Calculated properties

S-adsorbed Al(110) (θ = 2.2 S/nm², initially adsorbate-free surface), periodic surface cell, 0.90 nm² in area; rev-vdW-DF2//r2SCAN+rVV10 (remark: r2SCAN+rVV10 missed its lab check on level shifts); vacuum level relative to the Fermi level: 4.40 eV; Φ(modified) − Φ(unmodified): 0.14 eV
CH3(ads) on Ru(10-15), slab area 1.35 × 10⁻¹⁴ cm² per cell; rev-vdW-DF2; work function of the adsorbate-covered surface at 0.7 per nm²: 4.74 eV; Bader net charge per adsorbed species (mean) at 0.7/nm²: -0.28 e; work function of the adsorbate-covered surface at 3.0 per nm²: 4.22 eV; Bader net charge per adsorbed species (mean) at 3.0/nm²: -0.31 e; work function of the adsorbate-covered surface at 4.4 per nm²: 4.06 eV; Bader net charge per adsorbed species (mean) at 4.4/nm²: -0.31 e
atomic F adlayer on the Si/Ti-terminated C54-TiSi2(131) surface (a < b < c), slab area 1.11 × 10⁻¹⁴ cm² per cell; rev-vdW-DF2 (remark: the surface itself rearranges; at best metastable in rev-vdW-DF2); work function of the adsorbate-covered surface at 16.3 per nm²: 5.98 eV; Bader net charge per adsorbed species (mean) at 16.3/nm²: -0.82 e
NiAl (Pm-3m, cubic), free-standing 0.72 nm thick (100) film, 5-atomic-layer slab, Al termination on both surfaces, ordered Cl overlayer adsorbed on the upper one at a coverage of 6.1 atoms/nm²; RPBE on rescaled r2SCAN geometries (remark: this method missed its lab check on elements' work functions); electron work function W, mean of the top and bottom sides: 4.69 eV